First-principles data

Q: What does transition-state theory on optB88-vdW//r²SCAN+rVV10 give for the reaction Cl* + aniline → NHPh* + HCl on β-phase Si$_{3}$N$_{4}$ (0001) facet with areal densities [Cl] = 6.0 nm⁻² and [NH] = 6.0 nm⁻² (in-plane cell area 1.50 nm², pressure of the gas 10 Pa) (remark: not checked against measurements)?
A: The Arrhenius activation energy of desorption of the gaseous product (250 °C) is 0.26 eV and the log10 of the rate constant of desorption of the gaseous product in s⁻¹ (250 °C) is 11.9.

Task: estimate the transition-state theory on ωB97M-V//r²SCAN+rVV10 result for the reaction Ru(C6H6)(chd·H)* + H2 → Ru(chd·H)(H2)* + C6H6 (with further changes of bonds) on methylated amorphous SiO2 (a model of SiOCH), with 2.8 Si-CH3 and 1.4 OH per nm², carrying the product of O-H* + Ru(C6H6)(chd) → O-Ru(C6H6)(chd·H)* (1.45 nm² cell, gas at 10 Pa) (remark: not checked against measurements; one patch of a glass that a learned potential made; other bonds change too; the slab may have a lower form).
Answer: Arrhenius activation energy of desorption of the gaseous product (250 °C) 0.48 eV and log10 of the rate constant of desorption of the gaseous product in s⁻¹ (250 °C) 11.2

Q: What does transition-state theory on ωB97M-V//r²SCAN+rVV10 give for the reaction OH* + Hhfac → hfac* + H2O (Hhfac = hexafluoroacetylacetone (enol)) on non-crystalline HfO$_{2}$ with 6.7 surface OH groups per square nanometer (in-plane cell area 1.19 nm², pressure of the gas 10 Pa) (remark: not checked against measurements; one patch of a glass that a learned potential made; other bonds change too; with estimated vibrations)?
A: The Arrhenius activation energy of desorption of the gaseous product (250 °C) is 1.75 eV and the log10 of the rate constant of desorption of the gaseous product in s⁻¹ (250 °C) is -1.7.

Task: estimate the transition-state theory on ωB97M-V//r²SCAN+rVV10 result for the reaction O-H* + MoO2Br2 → O-MoO2Br* + HBr on amorphous TiO2 with 4.1 OH per nm² (1.46 nm² cell, gas at 10 Pa) (remark: not checked against measurements; one patch of a glass that a learned potential made).
Answer: Arrhenius activation energy of desorption of the gaseous product (250 °C) 0.38 eV and log10 of the rate constant of desorption of the gaseous product in s⁻¹ (250 °C) 11.5

Task: estimate the transition-state theory on r²SCAN+rVV10 result for the reaction [C6H7N]* + Ru(tmm)(CO)3 → [C6H7N]Ru(tmm)(CO)2* + CO (Ru(tmm)(CO)3 = tricarbonyl(trimethylenemethane)ruthenium) at a full inhibitor layer of aniline (bound by aniline → aniline*; 1.8 per nm²) on pristine Pt(111) (in-plane cell area 1.67 nm², pressure of the gas 10 Pa) (remark: not checked against measurements; the separated products may be too high; with estimated vibrations).
Answer: Arrhenius activation energy of desorption of the gaseous product (250 °C) 2.15 eV, log10 of the prefactor of desorption of the gaseous product in s⁻¹ (250 °C) 13.8 and log10 of the rate constant of desorption of the gaseous product in s⁻¹ (250 °C) -6.9

Q: What does transition-state theory on rev-vdW-DF2//r²SCAN+rVV10 give for the reaction OH* + BuSH → SBu* + H2O (BuSH = butanethiol) on amorphous Ta2O5 with 4.7 OH per nm² (1.27 nm² cell, gas at 10 Pa) (remark: not checked against measurements; one patch of a glass that a learned potential made; the slab has a lower form)?
A: The Arrhenius activation energy of desorption of the gaseous product (250 °C) is 0.54 eV and the log10 of the rate constant of desorption of the gaseous product in s⁻¹ (250 °C) is 10.7.

Task: estimate the transition-state theory on rev-vdW-DF2//r²SCAN+rVV10 result for the reaction C6H11O* + H2O → C6H12O + OH* at a full inhibitor layer of 3-hexyne (bound by hexyne + H* → C6H11*; 3.0 per nm²) on hydroxylated monoclinic ZrO2(-111), with 4.5 bridging OH per nm² (1.33 nm² cell, gas at 10 Pa) (remark: r2SCAN+rVV10 missed its lab check on layers' densities and losses).
Answer: Arrhenius activation energy of desorption of the gaseous product (250 °C) 0.73 eV and log10 of the rate constant of desorption of the gaseous product in s⁻¹ (250 °C) 11.4

Q: What does transition-state theory on r²SCAN+rVV10 give for the reaction C11H19O2* + H* → Hthd at a full inhibitor layer of 2,2,6,6-tetramethyl-3,5-heptanedione (enol) (bound by Hthd + OH* → C11H19O2* + H2O; 1.8 per nm²) on amorphous Al2O3 with 7.2 OH per nm² (1.11 nm² cell) (remark: this method missed its lab check on layers' densities and losses; one patch of a glass that a learned potential made; the slab has a lower form)?
A: The Arrhenius activation energy of desorption of the gaseous product (250 °C) is 1.30 eV, the log10 of the prefactor of desorption of the gaseous product in s⁻¹ (250 °C) is 18.4 and the log10 of the rate constant of desorption of the gaseous product in s⁻¹ (250 °C) is 5.9.